1. strontium lanthanum gallate [I4mm]: r²SCAN (remark: signs depend on the cell's orientation) piezoelectric stress coefficient (e15) 0.49 C/m², piezoelectric stress coefficient (e31) 0.38 C/m², piezoelectric stress coefficient (e33) -1.59 C/m²